r²SCAN+U predicts that triclinic FeNa4O4 (P-1) has a mass density of 2.96 g/cm^3 and a formation energy ΔEcp relative to the most competing phases of -12 meV per atom.

r2SCAN meta-GGA predicts that Mn2CuAl3 (Cmmm) (no spin) has a mass density of 5.73 g/cm^3, a cohesion energy of 3.58 eV/atom and an electronic density of states at the Fermi level N(EF) of 1.135 per eV per atom.

r2SCAN meta-GGA predicts that Ca5Ge3 (I4/mcm) has a mass density of 3.17 g/cm^3, a formation energy ΔEcp relative to the most competing phases of 1 meV per atom, a cohesion energy of 3.49 eV/atom and an electronic density of states at the Fermi level N(EF) of 0.20 per eV per atom. In experiments on it, the density is 3.16 g/cm³ (Cr5B3 type, single crystal, X-ray density).

r2SCAN meta-GGA predicts that Ca3ZnSi2 (Pnma) has a mass density of 2.68 g/cm^3, a formation energy ΔEcp relative to the most competing phases of 47 meV per atom, a cohesion energy of 3.33 eV/atom and an electronic density of states at the Fermi level N(EF) of 0.32 per eV per atom.

r2SCAN meta-GGA gives monoclinic GeIr2Sr2 (C2/c) a mass density of 9.17 g/cm^3, a formation energy ΔEcp relative to the most competing phases of -5 meV per atom, a cohesion energy of 4.90 eV/atom and an electronic density of states at the Fermi level N(EF) of 0.21 per eV per atom.

r2SCAN meta-GGA gives trigonal O6SnV2 (P-31m) a mass density of 5.62 g/cm^3, a formation energy ΔEcp relative to the most competing phases of 52 meV per atom and a cohesion energy of 5.62 eV/atom.

r²SCAN+U predicts that triclinic Fe9O24Ti7 (P1) has a mass density of 4.81 g/cm^3 and a formation energy ΔEcp relative to the most competing phases of 9 meV per atom.

r2SCAN meta-GGA predicts that monoclinic AcGe2Ni2 (C2/c) has a mass density of 8.70 g/cm^3, a formation energy ΔEcp relative to the most competing phases of -15 meV per atom, a cohesion energy of 4.75 eV/atom and an electronic density of states at the Fermi level N(EF) of 0.60 per eV per atom.